Simulation summary

Within r²SCAN, triclinic BeCu2GeTe3Se in P1 is found to have a max. Γ phonon freq. (computed cell) of 450.4 cm-1 and an excess enthalpy over a mechanical mixture of I-4 BeCu2GeTe4 and I-4 BeCu2GeSe4 of 12.67 meV per atom.
orthorhombic Ag2SiS3 in Imm2 was studied in PBEsol (remark: doubtful: it relaxed to a cell whose proportions differ from the given one's by over 8%), where its max. Γ phonon freq. (computed cell) equals 568.0 cm-1.
monoclinic LaCS in C2/m was studied in r²SCAN, where its max. Γ phonon freq. (computed cell) equals 1872 cm-1.
orthorhombic Sr2HgAs2 in Cmc21 was studied in HSE06, where its max. Γ phonon freq. (computed cell) equals 170.4 cm-1.
monoclinic BeCuF4 in P21/c was studied in HSE06, where its max. Γ phonon freq. (computed cell) equals 699.4 cm-1 and its largest atomic spin magnetic moment equals 0.846 Bohr magnetons.
monoclinic BaAg2SiTeS2Se in Cm was studied in SevenNet-0 (machine-learned potential), where its max. Γ phonon freq. (computed cell) equals 495.2 cm-1.
cubic PdSn2 in Fm-3m was studied in PET-OMat-S (machine-learned potential), where its max. Γ phonon freq. (computed cell) equals 145.0 cm-1.
Within PBEsol, tetragonal aluminum orthoniobate (AlNbO4) in I-4m2 (remark: doubtful: it relaxed to a cell whose proportions differ from the given one's by over 8%) is found to have a max. Γ phonon freq. (computed cell) of 912.6 cm-1.
Within MACE-MPA-0 (machine-learned potential), orthorhombic Mg2MoO5 in Cmcm is found to have a max. Γ phonon freq. (computed cell) of 821.9 cm-1.
tetragonal Hf3GeO8 in I-42m was studied in r²SCAN, where its max. Γ phonon freq. (computed cell) equals 771.0 cm-1.
Ce2Mn2SiGe in P4mm was studied in PET-OMat-S (machine-learned potential), where its max. Γ phonon freq. (computed cell) equals 342.2 cm-1 and its excess enthalpy over a mechanical mixture of P4/nmm CeMnSi and P4/nmm CeMnGe equals 3.44 meV per atom.
tetragonal KRb3Sr4Bi3As in I4mm was studied in PET-OMat-S (machine-learned potential), where its max. Γ phonon freq. (computed cell) equals 144.4 cm-1 and its excess enthalpy over a mechanical mixture of I4mm KRb3Sr4Bi4 and I4mm KRb3Sr4As4 equals 8.059 meV per atom.
PdAu in Cm was studied in EAM (force field), where its max. Γ phonon freq. (computed cell) equals 169.5 cm-1 and its enthalpy of mixing ΔH_mix with respect to pure P63/mmc palladium and P63/mmc gold equals -36.10 meV per atom.
trigonal SrZnAsH in P3m1 was studied in PBEsol, where its max. Γ phonon freq. (computed cell) equals 1203 cm-1.
Within r²SCAN, Cu2ZnIn2Se5 in Cm is found to have a max. Γ phonon freq. (computed cell) of 232.1 cm-1.
Within r²SCAN, cubic BaSrAlTaO6 in F-43m is found to have a max. Γ phonon freq. (computed cell) of 824.8 cm-1.
rhombohedral bismuth antimonide (BiSb) in R3m was studied in LDA, where its max. Γ phonon freq. (computed cell) equals 132.0 cm-1.
orthorhombic RbCuO in Cmcm was studied in HSE12s, where its max. Γ phonon freq. (computed cell) equals 629.3 cm-1.
Cs2NiF5 in P4/mmm (-2.4% uniaxial strain along [001]) was studied in HSE06, where its max. Γ phonon freq. (computed cell) equals 578.2 cm-1, its largest atomic spin magnetic moment equals 0.875 Bohr magnetons, its strain-induced change in total energy equals 2.363 meV per atom and its σ (uniaxial, tension positive) equals -1.508 GPa.
monoclinic V5Ni in P2/m was studied in MACE-MPA-0 (machine-learned potential), where its max. Γ phonon freq. (computed cell) equals 239.8 cm-1.
Within PBEsol+D3(BJ), Na2BaSrAs2 in P-4m2 is found to have a max. Γ phonon freq. (computed cell) of 188.1 cm-1.
Within r²SCAN+D3(BJ), monoclinic PtSeSO8 in Cm (remark: doubtful: it relaxed to a cell whose proportions differ from the given one's by over 8%) is found to have a max. Γ phonon freq. (computed cell) of 1346 cm-1 and an excess enthalpy over a mechanical mixture of C2/m PtS2O8 and C2/m PtSe2O8 of 2.460 meV per atom.
Within r²SCAN, cubic zinc monoselenide is found to have a max. Γ phonon freq. (computed cell) of 204.3 cm-1.
rhombohedral BaSr2V2O8 in R3m was studied in HSE06, where its max. Γ phonon freq. (computed cell) equals 937.3 cm-1.